DFT results

Crystal	Symmetry	Functional	Result
Sc3MoO7	C2221	r2SCAN+U shifted to the HSE06 gap	a-axis refractive index at 589 nm 2.42; refractive index at 589 nm for light polarized along b 2.38; refractive index at 589 nm for light polarized along c 2.23
MgTlNaF6	P42nm	r²SCAN	electron occupation of the 6s subshell per thallium atom 0.6; VBM-referenced center of mass of the occupied Tl 6s partial DOS -4.32 eV; electron occupation of the 6p subshell per thallium atom 0.5; VBM-referenced center of mass of the occupied Tl 6p partial DOS -2.15 eV; electron occupation of the 2p subshell per fluorine atom 5.7; VBM-referenced center of mass of the occupied F 2p partial DOS -1.18 eV
SrCeAlS4	P21/m	r2SCAN shifted to the HSE06 gap	photon energy hν at the 1 per micron onset of direct absorption 2.92 eV; calculated absorption onset relative to the band gap 0.31 eV; photon energy hν at the 10 per micron onset of direct absorption 4.87 eV; optical absorption coefficient for vertical transitions at a wavelength of 589 nm 0.00 per μm; limiting efficiency of a 0.5-micrometre-thick solar cell based on the direct absorption spectrum 2.7 %
C3H12N12O2	P-1	r2SCAN+rVV10 shifted to the HSE06 gap	refractive index at 589 nm for light polarized at 17° to a 1.58; real part of the refractive index at 589 nm with the electric field 32° off the b axis 1.76; principal index of refraction at λ = 589 nm with vibration direction 9° from c 1.86